| Crystal | Space group | Case | Method | Real part of the refractive index at 589 nm (provided the direct gap exceeds the photon energy) | Birefringence Δn at 589 nm for a photon energy below the direct gap |
|---|---|---|---|---|---|
| Ba$_3$Hf$_2$O$_7$ | I4/mmm, #139 | gap: HSE06, wavelength: 589, thickness: 500 | r2SCAN with independent particles and HSE06's gap, at 589 nm | 2.015 | 0.025 |